First-principles data

OSG network (SiCOH) of composition Si27C18O45H54 with 1.5 silicon atoms per CH3 group, reaction Si-CH3 + H2 → Si-H + CH4 of one molecule with one Si-CH3 bond, at one 1.84 Å bond picked for a low transition state, with the attacked Si bonded to 3 O and 1 C, and the leaving C to 3 H and 1 Si at angles of 110°, 111° and 112° to the bond, before the molecule comes by r2SCAN+rVV10 (remark: the glass is a bond-switching model) → Bader effective charge of the Si being attacked 3.15 e, Bader charge of the leaving carbon -0.80 e